First-principles data

## (101) surface of α-cristobalite SiO2 with a single-silanol density of 4.9 nm⁻², O atom (in Cl3H2HfO3Zr; bonded to H, Zr and Hf) of the adsorbed product of the step Zr-O-H* + HfCl4 → Zr-O-HfCl3* + HCl (earlier: ZrCl4 binds at O-H and loses Cl as HCl, then H2O replaces the grafted group's Cl with OH, releasing HCl (three times)), coverage 0.61 × 10¹⁴ cm⁻²
HSE06 ΔSCF on r2SCAN+rVV10 geometries results
remark: its lab check passed, but had no case like this; the product may have lower forms
oxygen 1s ionisation energy referred to the adsorbate-free surface's vacuum level after calibration against a single measured line: 538.50 eV
binding energy offset of the oxygen 1s photoemission peak from the substrate's own peak: 0.55 eV

## Si(001)-(2×1) with spectator H adatoms and a single C atom in the closest equivalent top-layer site without a direct bond to the reaction site, reaction Cl* + H* → HCl(g) (recombinative desorption) at the two atoms of one dimer (Si-Cl and Si-H), 2.36 nm² slab cell
RPBE//r2SCAN+rVV10 results
remark: r2SCAN+rVV10 missed its lab check on barriers; the saddle may be that of another motion
activation barrier: 2.46 eV
Ea,rev (from adsorbed products): 0.00 eV
overall kinetic barrier for reaction and desorption (largest cumulative climb between any state and a later one): 2.50 eV

## gaseous SbHMe, name: hydrido(methyl)antimony
B2GP-PLYP-D3(BJ)//ωB97X-D3(BJ) results
remark: not checked against measurements
VIE: 8.01 eV
IP_ad: 7.98 eV
vertical EA: 0.94 eV
adiabatic electron affinity (AEA): 1.00 eV
VDE of the anion: 0.99 eV

## amorphous Si3N4 surface with 4.3 NH2 nm⁻² and 4.3 NH nm⁻², reaction [C2H3O2]* + Mo(NtBu)2(NMe2)2 → NMe2* + [C2H3O2]Mo(NtBu)2(NMe2) (Mo(NtBu)2(NMe2)2 = bis(tert-butylimido)bis(dimethylamido)molybdenum) at a full inhibitor layer of acetic acid (bound by AcOH + NH2* → C2H3O2* + NH3; 4.3 per nm²), lateral cell area: 1.16 nm²
r2SCAN+rVV10 results
remark: an unconfirmed saddle; one patch of a glass that a learned potential made; other bonds change too; the slab has a lower form
net Bader charge of the reacting Si atom at the TS: 3.16 e
net Bader charge of the reacting O atom at the TS: -1.28 e
net Bader charge of the reacting Mo atom at the TS: 2.31 e
net Bader charge of the reacting N atom at the TS: -1.42 e

## the gas-phase dissociation AsH2Cl → AsHCl + H
ωB97M-V//ωB97X-D3(BJ) results
remark: not checked against measurements
ΔE_diss(0 K): 2.91 eV

## Si(111):H (1 H per top Si), etch step (*Si)3Si• + COF2(g) → (*Si)3SiF + COF(g) (the dangling bond taking F from COF2), periodic slab with a lateral area of 1.15 nm²
r2SCAN+rVV10 results
remark: not checked against measurements
reactant adsorption energy (negative if bound): -0.20 eV
E_rxn (non-interacting products minus non-interacting reactants): -0.52 eV
energy of reaction from infinitely separated reactants to surface-bound products prior to desorption: -0.70 eV
energy required to desorb the volatile reaction product: 0.18 eV

## reaction MoO2Cl2(g) + 8 SiHCl3(g) → MoSi2(s) + 3 SiCl4(g) + 2 SiCl3OH(g) + SiCl2(g) + 6 HCl(g)
CCSD(T) with measured sublimation enthalpies and rev-vdW-DF2's formation energy of the solid results
ΔH_rxn(298 K): 0.29 eV

## Ru3/MoS2 monolayer, freestanding, with 1 in 16 top S atoms vacant, most stable cluster geometry obtained, surface reaction not included
PBEsol results
remark: the same calculation in r2SCAN+rVV10 missed its lab check
energy per atom relative to the bulk metal: 2.34 eV
per-atom atomisation energy of the adsorbed cluster into gas-phase atoms, leaving the clean slab: 5.43 eV

## Ti(CH3CH(CH3)O)2 adsorbed on Al-terminated γ-TiAl(110)
rev-vdW-DF2 results
remark: this method missed its lab check
formation energy w.r.t. Ti(s) + CH4(g) + H2O(g) + H2(g): 0.40 eV

## single K atom on free-standing monolayer 1H-WS2 with one S of the top layer substituted by O
HSE06+rVV10 on r2SCAN+rVV10 geometries results
remark: not checked against measurements
through-layer migration barrier for an atom landing on the upper face, relative to its landing site: 10.81 eV
penetration barrier from below, relative to the landing site: 10.35 eV

## a-InGaZnO4 (low density, 5.24 g/cc), O atom (neighbours Ga at 1.81 Å (which has 3 O), Ga at 1.83 Å (4 O), Zn at 2.24 Å (5 O); 3.34 Å from the defect) at an O vacancy holding one H (charge 0; as H on metal; the missing O was bonded to 1 In and 2 Zn; nearest metals Zn at 1.9 Å, In at 2.4 Å, Zn at 2.9 Å, Ga at 3.1 Å and Ga at 3.4 Å)
HSE06 on r2SCAN geometries results
remark: not checked against measurements; a learned potential made the glass; the structure isn't a minimum in HSE06; this form is never the stable one in HSE06
¹⁷O isotropic hfcc: -29.1 MHz
¹⁷O hyperfine principal value (smallest in magnitude): -11.4 MHz
¹⁷O hyperfine principal value (intermediate in magnitude): -12.2 MHz
largest-magnitude principal value of the ¹⁷O hyperfine tensor: -63.8 MHz

## H_i near the a-HfO2/a-InGa3Zn2O8 interface, 4.9 Å deep in the amorphous InGa3Zn2O8 measured from interface #1, number of bonds: 1 to O for charge +1 e, 1 to Ga and 1 to Zn for charge -1 e
HSE06 results
remark: one site in one model; one charge is only metastable; the glass itself may hold the carrier; its depth differs with its charge; this method missed its lab check; includes rebonding
configuration-coordinate difference ΔQ between the +1 and -1 charge states: 16.1 amu^½ Å

## the reaction CH3C(C)NCCHN* → CH3C(C)NC* + HCN* on Al/Co-terminated CoAl(110)
harmonic transition-state theory on r2SCAN+rVV10//rev-vdW-DF2 results
remark: the same calculation in rev-vdW-DF2 missed its lab check on barriers; the energy of spin polarization is rev-vdW-DF2's; the slab's lower magnetic state isn't used
log10 of the forward rate constant in s⁻¹ at 200 °C: 0.8
log10 of the forward rate constant in s⁻¹ at 300 °C: 3.1
log10 of the forward rate constant in s⁻¹ at 400 °C: 4.7

## orthorhombic HfO2 [Pca21, #29], diffusion of interstitial vanadium, path: the lowest for long-range travel along one line, charge +2
r2SCAN results
remark: depends on the cell's size; the supercell may bias an open shell's anisotropy; not checked against measurements
ΔP_min, lowest principal value of the transition-state elastic dipole tensor less the orientational average of the ground-state one (P > 0 for expansion): -19.3 eV
intermediate principal value of the saddle-point elastic dipole tensor relative to the orientation-averaged ground state (positive = expansive): -8.6 eV
largest eigenvalue of ΔPij = Pij(saddle) − ⟨Pij(ground state)⟩ averaged over orientations (positive for lattice expansion): 11.7 eV

## the gas-phase dissociative electron attachment e⁻ + PMe2(NEt2) → PMe2 + NEt2⁻
r2SCAN-D4//ωB97X-D3(BJ) results
remark: not checked against measurements
0 K thermochemical threshold energy: 1.96 eV

## Al2O3 film on the GaN(0001) substrate, Al atom (bonded to 1 H at 1.80 Å and 5 O at 1.87 to 2.03 Å; bonded to the added H; 4.2 Å into the amorphous Al2O3 from the interface at the N face (000-1) of GaN) at interstitial H (charge -1; 5.0 Å into the amorphous Al2O3 from the interface at the N face (000-1) of GaN) in a stack
PBEsol ΔSCF on HSE06 geometries results
remark: atoms' shifts narrowly missed their lab check; one small model of the interface; the glass has partly ordered; the frozen core made Al's shifts 12% off in test molecules
defect-induced shift in the Al 2p binding energy of the same atom: -0.79 eV
initial-state term of ΔEB(Al 2p) relative to the same atom in the defect-free model: -0.59 eV
final-state term of ΔEB(Al 2p) relative to the same atom in the defect-free model: -0.20 eV

## initially bare α-Al2O3(0001), after adsorbing 5.1 HCl per nm², removal of one surface atom as AlCl3(g), 1.37 nm² cell
r2SCAN+rVV10 results
remark: not checked against measurements; an upper bound
removal energy of the most easily removed site found, with surface species providing any ligands: 6.21 eV

## cyclo[CCH(O)CHCHCHCH]* → cyclo[CCCH(O)CHCHCH]* + H* on Ru(10-11)
harmonic transition-state theory on RPBE//rev-vdW-DF2 results
log10 of the forward rate constant in s⁻¹ at 200 °C: 8.6
log10 of the forward rate constant in s⁻¹ at 300 °C: 9.4
log10 of the forward rate constant in s⁻¹ at 400 °C: 10.0
log10(k_rev/s⁻¹) at 300 °C, per site at unit coverages: 8.4

## Ni(CH3N(CH2)CH2CH2N(CH3)CH3) adsorbate on the NiAl(110) slab with a terminating layer of Al and Ni
rev-vdW-DF2 results
d_min(Ni_ads-Ni_surf): 2.35 Å
shortest interfacial Ni–Al bond, adsorbate Ni to surface Al: 2.43 Å
shortest interfacial C–Al bond, adsorbate C to surface Al: 2.07 Å
maximum Ni-N bond length within the adsorbate: 2.10 Å
maximum C-N bond length within the adsorbate: 1.50 Å
carbon–carbon bond length in the adsorbate: 1.52 Å

## reaction Sc(MeCp)3* → Sc(MeCp)2* + (MeCp)* on Al/Sc-terminated Al3Sc(111)
optB88-vdW//rev-vdW-DF2 results
remark: the same calculation in rev-vdW-DF2 missed its lab check; only an estimate, as no saddle converged
energy barrier for the surface reaction from the adsorbed initial state: 0.84 eV
transition-state level on the energy profile, with the gas-phase reactant as zero: -0.87 eV

## H at the coherent interface of Rh(111) with Ru(0001), most stable interstitial site, one solute atom per 0.75 nm², matched at 1:1 surface cells, rotated by 0°, Ru strained by -0.6% and -0.6%
r2SCAN results
remark: not checked against measurements; an idealized interface, with no sites tried inside the Ru
energy change on moving the solute from an interstitial site in bulk Rh to the segregation site: -0.05 eV

## wurtzite GaN [P63mc, #186], diffusion of interstitial Mn, path: the lowest for long-range travel within one plane, charge +2
r2SCAN results
remark: a rival form or path lies close; the supercell may bias an open shell's anisotropy; not checked against measurements
migration energy Em at ΔV/V0 = -1.5% (hydrostatic): 1.530 eV
migration energy Em at ΔV/V0 = +1.5% (hydrostatic): 1.365 eV
hopping barrier for (001) biaxial strain of -2%: 1.284 eV
hopping barrier for (001) biaxial strain of +2%: 1.550 eV
activation energy for migration in the most favorable orientation, uniaxially stressed along [100] to -1% strain: 1.415 eV
activation energy for migration in the most favorable orientation, uniaxially stressed along [100] to +1% strain: 1.465 eV

## TiN(111), with a full layer of O in the places of the next N, and H on one O in three, HfCl4 adsorbed on a full inhibitor layer of trimethoxy(propyl)silane (bound by Si(nPr)(OMe)3 + H* → SiC5H13O2* + CH4O; 1.8 per nm²), less one molecule per cell,, 1.62 nm² cell, gas at 10 Pa
transition-state theory on rev-vdW-DF2//r2SCAN+rVV10 results
remark: not checked against measurements; with estimated vibrations
lg θeq for molecular adsorption at 250 °C, with no reactions considered: -1.3

## a 2-atom Pt cluster on Ag(111), unreacted with the surface
PBEsol results
remark: the same calculation in r2SCAN+rVV10 missed its lab check
energy of the heaped or upright form less the flat-lying form: 2.08 eV